{"formula": "Pbcn Hf0.5Zr0.5O2 (011) slab in vacuum (5 cation layers)", "case": "bare slab with cations ordered in alternating Hf and Zr planes, Miller indices for a 4.9 × 5.7 × 5.2 Å cell", "xc": "LDA on r²SCAN+rVV10 geometries", "remark": "not checked against measurements", "polymorph energy of the bulk from which the slab was cut, measured from the monoclinic (P21/c) bulk [meV per cation]": 194.4}